Simulation summary

orthorhombic AlHf2Rh6Sc3 [Immm], (010) in-plane biaxial strain of -3.6% by v2-sregTM => near-Fermi-level density of states (DOS, window half-width ≈ 0.4 eV) 0.488 states/eV per atom
Nb4VCrC2N4 [Cm] by optPBE-vdW => near-Fermi-level density of states (DOS, window half-width ≈ 0.4 eV) 0.412 states/eV per atom, energy of mixing ΔE_mix (reference states: Nb2VCN2 and Nb2CrCN2, both in space group Amm2) -7.916 meV per atom
hexagonal CdLaZn [P63/mmc] by PBEsol => near-Fermi-level density of states (DOS, window half-width ≈ 0.4 eV) 0.741 states/eV per atom, Hill shear modulus 28.32 GPa, E_VRH 72.47 GPa, highest zone-center phonon frequency of the computed cell 155.5 cm^-1, isotropic Poisson ratio (VRH) 0.280, isotropic aggregate VP 3.517 km s⁻¹
PtSn4 [Ccce] by PBEsol => near-Fermi-level density of states (DOS, window half-width ≈ 0.4 eV) 0.346 states/eV per atom